1. OH-terminated α-cristobalite SiO2(101) with 4.9 OH nm⁻² as single silanols, reaction O-InEt2* + H2O → O-InEt(OH)* + C2H6 (co-reactant's ligand exchange; following O-H* + InEt3 → O-InEt2* + C2H6; the grafted In is bonded to one O and one OH of the surface), lateral cell size 1.63 nm²: HSE06-D3(BJ)//r²SCAN+rVV10 (remark: r2SCAN+rVV10 missed its lab check on barriers) activation energy from the adsorbed state 1.17 eV, energy of the activated complex with the isolated reactants taken as zero 0.41 eV, activation barrier for the reverse reaction, starting from the adsorbed products 1.07 eV